triclinic CoV3O8 (P1, no. 1) by r2SCAN+U -> calculated least direct gap 0.89 eV
monoclinic Sr2PdSn3 (Cm, no. 8) by r2SCAN -> colour CIELAB (L*) 78, colour CIELAB (a*) -1, colour CIELAB (b*) 1, colour CIELAB (C*) 1